1. reaction Ti(C2H5)CpCl2* → TiCpCl2* + C2H5* on Al-terminated γ-TiAl(110): harmonic transition-state theory on RPBE//rev-vdW-DF2 (remark: may include the slab's own magnetism; the program warned about an electronic state; the barrier may be far too high, as the path may not begin at the reactant's lowest pose) log₁₀ of the forward rate constant k_f (s⁻¹) at 200 °C 3.6, log₁₀ of the forward rate constant k_f (s⁻¹) at 300 °C 5.4, log₁₀ of the forward rate constant k_f (s⁻¹) at 400 °C 6.6, log10 k_b (s⁻¹ per site, unit coverages) at 300 °C -3.7
2. the reaction Mo((CH3)3CN)2(N(CH3)2)* → Mo((CH3)3CN)(N(CH3)2)* + (CH3)3CN* on Mo(111): harmonic transition-state theory on RPBE//rev-vdW-DF2 log₁₀ of the forward rate constant k_f (s⁻¹) at 200 °C 10.9, log₁₀ of the forward rate constant k_f (s⁻¹) at 300 °C 11.2, log₁₀ of the forward rate constant k_f (s⁻¹) at 400 °C 11.5, log10 k_b (s⁻¹ per site, unit coverages) at 300 °C 6.4
3. surface reaction CHNH_ads → CNH_ads + H_ads on single-crystal Ru(0001): harmonic transition-state theory on RPBE//rev-vdW-DF2 log₁₀ of the forward rate constant k_f (s⁻¹) at 200 °C 7.4, log₁₀ of the forward rate constant k_f (s⁻¹) at 300 °C 8.5, log₁₀ of the forward rate constant k_f (s⁻¹) at 400 °C 9.2, log10 k_b (s⁻¹ per site, unit coverages) at 300 °C 7.0
4. reaction cyclo[C(CHC)CCCHCH]* → cyclo[CCCCHCH]* + CHC* on Al-terminated RuAl(100): harmonic transition-state theory on RPBE//rev-vdW-DF2 log₁₀ of the forward rate constant k_f (s⁻¹) at 200 °C -4.5, log₁₀ of the forward rate constant k_f (s⁻¹) at 300 °C -1.5, log₁₀ of the forward rate constant k_f (s⁻¹) at 400 °C 0.7, log10 k_b (s⁻¹ per site, unit coverages) at 300 °C 6.2
5. breakup of surface-bound CCN into adsorbed CN and a C adatom on the Si-terminated (011) face of PtSi (unit cell edges b < a < c): harmonic transition-state theory on optB88-vdW//rev-vdW-DF2 (remark: the same calculation in rev-vdW-DF2 missed its lab check on barriers; the surface itself rearranges) log₁₀ of the forward rate constant k_f (s⁻¹) at 200 °C -9.7, log₁₀ of the forward rate constant k_f (s⁻¹) at 300 °C -5.8, log₁₀ of the forward rate constant k_f (s⁻¹) at 400 °C -3.0, log10 k_b (s⁻¹ per site, unit coverages) at 300 °C 1.6
6. the reaction CH3CHC* → CH2CHC* + H* on N/Ti-terminated TiN(100): harmonic transition-state theory on optB88-vdW//rev-vdW-DF2 (remark: the same calculation in rev-vdW-DF2 missed its lab check on barriers) log₁₀ of the forward rate constant k_f (s⁻¹) at 200 °C 0.1, log₁₀ of the forward rate constant k_f (s⁻¹) at 300 °C 2.2, log₁₀ of the forward rate constant k_f (s⁻¹) at 400 °C 3.7, log10 k_b (s⁻¹ per site, unit coverages) at 300 °C 8.5
7. CHCCHCHCHC(ads) → CCHCHCHC(ads) + CH(ads) on Cu(111): harmonic transition-state theory on RPBE//rev-vdW-DF2 log₁₀ of the forward rate constant k_f (s⁻¹) at 200 °C -6.2, log₁₀ of the forward rate constant k_f (s⁻¹) at 300 °C -2.8, log₁₀ of the forward rate constant k_f (s⁻¹) at 400 °C -0.5, log10 k_b (s⁻¹ per site, unit coverages) at 300 °C 7.9
8. W(110) surface reaction H* + Al(CH3)* → CH4* + Al*: harmonic transition-state theory on r²SCAN+rVV10//rev-vdW-DF2 (remark: the same calculation in rev-vdW-DF2 missed its lab check on barriers) log10 of the forward rate constant in s⁻¹ at 200 °C, per site at unit coverages -9.3, log10 of the forward rate constant in s⁻¹ at 300 °C, per site at unit coverages -5.4, log10 of the forward rate constant in s⁻¹ at 400 °C, per site at unit coverages -2.7, log10 k_b (s⁻¹ per site, unit coverages) at 300 °C 2.3
9. reaction Ti(N(CH3)2)(Cp)* → Ti(N(CH3)2)* + (Cp)* on Si/Ti-terminated C54-TiSi2(131) (axes a < b < c): harmonic transition-state theory on rev-vdW-DF2 (remark: this method missed its lab check on barriers; a much lower path may exist; the saddle is mainly another motion than the bond's breaking) log₁₀ of the forward rate constant k_f (s⁻¹) at 200 °C -8.6, log₁₀ of the forward rate constant k_f (s⁻¹) at 300 °C -4.6, log₁₀ of the forward rate constant k_f (s⁻¹) at 400 °C -1.8, log10 k_b (s⁻¹ per site, unit coverages) at 300 °C 2.5
10. reaction cyclo[CH2CH2CH2CH2CH2]* → cyclo[CH2CH2CH2CH2CH]* + H* on N-terminated ε-TaN(10-11): harmonic transition-state theory on rev-vdW-DF2 (remark: this method missed its lab check on barriers) log₁₀ of the forward rate constant k_f (s⁻¹) at 200 °C 10.1, log₁₀ of the forward rate constant k_f (s⁻¹) at 300 °C 10.4, log₁₀ of the forward rate constant k_f (s⁻¹) at 400 °C 10.7, log10 k_b (s⁻¹ per site, unit coverages) at 300 °C 1.6, log10 of the reactive sticking probability at 300 °C -0.1
11. reaction SiH4* + Cl* → SiH3* + HCl* on Si-terminated NbSi2(10-12): harmonic transition-state theory on optB88-vdW//rev-vdW-DF2 (remark: the same calculation in rev-vdW-DF2 missed its lab check on barriers; only an estimate, as no saddle converged) log10 of the forward rate constant in s⁻¹ at 200 °C, per site at unit coverages -0.1, log10 of the forward rate constant in s⁻¹ at 300 °C, per site at unit coverages 2.3, log10 of the forward rate constant in s⁻¹ at 400 °C, per site at unit coverages 4.1, log10 k_b (s⁻¹ per site, unit coverages) at 300 °C 9.5
12. reaction Rh(Cp)* → Rh* + (Cp)* on Rh(211): harmonic transition-state theory on optB88-vdW//rev-vdW-DF2 (remark: the same calculation in rev-vdW-DF2 missed its lab check on barriers) log₁₀ of the forward rate constant k_f (s⁻¹) at 200 °C 8.1, log₁₀ of the forward rate constant k_f (s⁻¹) at 300 °C 8.9, log₁₀ of the forward rate constant k_f (s⁻¹) at 400 °C 9.5, log10 k_b (s⁻¹ per site, unit coverages) at 300 °C 9.8
13. reaction Ir(acac)3* + H* → Ir(acac)2* + Hacac* on Ir(111), Hacac: acetylacetone (enol), acac: acetylacetonate: harmonic transition-state theory on rev-vdW-DF2 (remark: this method missed its lab check on barriers; the barrier may be far too high, as the path may not begin at the reactant's lowest pose; only an estimate, as no saddle converged) log10 of the forward rate constant in s⁻¹ at 200 °C, per site at unit coverages -0.5, log10 of the forward rate constant in s⁻¹ at 300 °C, per site at unit coverages 2.1, log10 of the forward rate constant in s⁻¹ at 400 °C, per site at unit coverages 3.9, log10 k_b (s⁻¹ per site, unit coverages) at 300 °C -5.0
14. reaction Cu(acac)2* + H* → Cu(acac)* + Hacac* on Al-terminated θ-CuAl2(001), Hacac: acetylacetone (enol), acac: acetylacetonate: harmonic transition-state theory on rev-vdW-DF2 (remark: this method missed its lab check on barriers; a bond is so stretched that an adsorbate may be little more than its pieces; the barrier may be far too high, as the path may not begin at the reactant's lowest pose) log10 of the forward rate constant in s⁻¹ at 200 °C, per site at unit coverages -8.4, log10 of the forward rate constant in s⁻¹ at 300 °C, per site at unit coverages -4.6, log10 of the forward rate constant in s⁻¹ at 400 °C, per site at unit coverages -1.9
15. HCl* dissociation to Cl* and H* on the Co/Si-terminated CoSi(100) surface: harmonic transition-state theory on RPBE//rev-vdW-DF2 log₁₀ of the forward rate constant k_f (s⁻¹) at 200 °C 12.5, log₁₀ of the forward rate constant k_f (s⁻¹) at 300 °C 12.5, log₁₀ of the forward rate constant k_f (s⁻¹) at 400 °C 12.6, log10 k_b (s⁻¹ per site, unit coverages) at 300 °C 5.5, log10 of the reactive sticking probability at 300 °C -2.0
16. SiHCl2* → SiCl2* + H* on the Si-terminated (10-11) surface of hexagonal MoSi2: harmonic transition-state theory on rev-vdW-DF2 (remark: this method missed its lab check on barriers; the saddle is mainly another motion than the bond's breaking) log₁₀ of the forward rate constant k_f (s⁻¹) at 200 °C 12.2, log₁₀ of the forward rate constant k_f (s⁻¹) at 300 °C 12.2, log₁₀ of the forward rate constant k_f (s⁻¹) at 400 °C 12.2, log10 k_b (s⁻¹ per site, unit coverages) at 300 °C 5.9
17. the reaction AlH3(N(CH3)3)* → AlH3* + N(CH3)3* on Al/Ni-terminated NiAl(110): harmonic transition-state theory on r²SCAN+rVV10//rev-vdW-DF2 (remark: the same calculation in rev-vdW-DF2 missed its lab check on barriers; only an estimate, as no saddle converged) log₁₀ of the forward rate constant k_f (s⁻¹) at 200 °C 5.3, log₁₀ of the forward rate constant k_f (s⁻¹) at 300 °C 6.9, log₁₀ of the forward rate constant k_f (s⁻¹) at 400 °C 8.1, log10 k_b (s⁻¹ per site, unit coverages) at 300 °C 9.6, log10 of the reactive sticking probability at 300 °C 0.0
18. the reaction Al(CH3)* → Al* + CH3* on Al/Co-terminated CoAl(110): harmonic transition-state theory on r²SCAN+rVV10//rev-vdW-DF2 (remark: the same calculation in rev-vdW-DF2 missed its lab check on barriers; the slab's lower magnetic state isn't used) log₁₀ of the forward rate constant k_f (s⁻¹) at 200 °C -2.5, log₁₀ of the forward rate constant k_f (s⁻¹) at 300 °C 0.0, log₁₀ of the forward rate constant k_f (s⁻¹) at 400 °C 1.7, log10 k_b (s⁻¹ per site, unit coverages) at 300 °C 5.5
19. dissociation of adsorbed Al(CH3)3F into adsorbed Al(CH3)2F and CH3 on the Al-terminated Al3Ti(110) surface: harmonic transition-state theory on RPBE//rev-vdW-DF2 log₁₀ of the forward rate constant k_f (s⁻¹) at 200 °C 9.0, log₁₀ of the forward rate constant k_f (s⁻¹) at 300 °C 9.6, log₁₀ of the forward rate constant k_f (s⁻¹) at 400 °C 10.1, log10 k_b (s⁻¹ per site, unit coverages) at 300 °C 7.5
20. reaction W((CH3)3CN)(N(CH3)2)* → W(N(CH3)2)* + (CH3)3CN* on Si-terminated tetragonal WSi2(112): harmonic transition-state theory on rev-vdW-DF2 (remark: this method missed its lab check on barriers) log₁₀ of the forward rate constant k_f (s⁻¹) at 200 °C -4.6, log₁₀ of the forward rate constant k_f (s⁻¹) at 300 °C -1.7, log₁₀ of the forward rate constant k_f (s⁻¹) at 400 °C 0.4, log10 k_b (s⁻¹ per site, unit coverages) at 300 °C -0.4